Simulation summary

ZrTl6 [Fm-3m], on the lattice of ZrIn6; PET-MAD-S 1.6 (machine-learned potential); isotropic shear modulus μ (Hill approximation): 26.40 GPa; Hill Young's modulus E$_{H}$: 70.29 GPa; elastic stiffness constant C$_{11}$: 93.11 GPa; elastic stiffness constant C$_{12}$: 57.48 GPa; elastic stiffness constant C$_{44}$: 34.37 GPa; VRH Poisson's ratio: 0.331
triclinic AlSF [P$\bar{1}$]; optPBE-vdW; bulk modulus B$_{0}$: 27 GPa
orthorhombic CaIrPb$_{2}$ [Cmcm], (001) biaxial strain, ε = +2%; HSEsol; theoretical bandgap energy: 0.00 eV
Cs2PdHgBr6 [I4/mmm]; HSE06; lattice parameter a: 8.004 angstrom; c-axis length: 11.45 angstrom; ρ$_{calc}$: 4.762 g/cm³; mean nearest-neighbor separation: 2.769 angstrom; d$_{min}$(Br–first shell): 2.453 angstrom; d$_{max}$ from Br to its first coordination shell: 2.460 angstrom
tetragonal PrFe$_{2}$C$_{2}$ [I4/mmm]; optPBE-vdW; DOS near E$_{F}$ (about ±0.2 eV): 2.045 states/eV per atom; largest atomic spin magnetic moment: 0.113 Bohr magnetons
trigonal Sc$_{2}$TiC$_{3}$ [P$\bar{3}$m1]; MACE-MPA-0 (machine-learned potential) (remark: without LO-TO splitting); top zone-centre optical mode: 578 cm⁻¹
tetragonal MnAg$_{5}$Al [P4/mmm]; r2SCAN; theoretical bandgap energy: 0.00 eV
tetragonal Ni$_{5}$Co$_{2}$Sn [I4/mmm]; SevenNet-0 (machine-learned potential); bulk modulus B$_{0}$: 183 GPa
orthorhombic FeCoB$_{2}$ [Amm2], (100) biaxial strain, ε = +2%; PBEsol (remark: doubtful: a reported test of magnetic order or of stability may not show what is said of it); largest atomic spin magnetic moment: 1.001 Bohr magnetons
tetragonal BaMg$_{2}$Au$_{2}$ [I4/mmm], +0.75% uniaxial strain parallel to [001]; PET-OMAD-S (machine-learned potential); ΔE vs. the undeformed cell: 0.187 meV atom⁻¹; σ (uniaxial, tension positive): 0.345 GPa
tetragonal PbSn$_{2}$Be$_{2}$Te$_{5}$ [I4mm]; r2SCAN; formation energy per atom: -0.05 eV atom⁻¹
orthorhombic Pb$_{2}$MgZnTe$_{4}$ [Pmmm]; r2SCAN; formation energy per atom: -0.44 eV atom⁻¹
hexagonal Nb$_{6}$CuP$_{2}$ [P$\bar{6}$2m]; PET-MAD-S 1.6 (machine-learned potential); isotropic shear modulus μ (Hill approximation): 83.89 GPa; Hill Young's modulus E$_{H}$: 219.4 GPa; elastic stiffness constant C$_{11}$: 297.9 GPa; elastic stiffness constant C$_{12}$: 156.6 GPa; elastic stiffness constant C$_{13}$: 127.5 GPa; elastic stiffness constant C$_{33}$: 293.0 GPa
SbAs3S4Te2 [Cm], on the lattice of SbGa3S4Te2; r2SCAN; electron band mass: 0.56 m0
tetragonal AgZrNO [P4/mmm], at p = 2.5 GPa; r2SCAN; volume change: -1.188 %
trigonal RbCaSbCl$_{6}$ [P312]; PBEsol0; theoretical bandgap energy: 5.14 eV